Computed values

compound  system  theory  remark  ¹⁷O quadrupole coupling constant (C_Q) [MHz]
amorphous-phase InGaZnO₄  O atom (bonded to 2 Ga and 1 Zn; 2.85 Å from the defect) at interstitial H (charge +1; as a hydroxyl; nearest metals In at 2.4 Å, Zn at 2.5 Å, Zn at 2.6 Å, In at 2.6 Å and Ga at 2.7 Å)  LAK on r²SCAN geometries  such values missed their lab check; a learned potential made the glass  4.93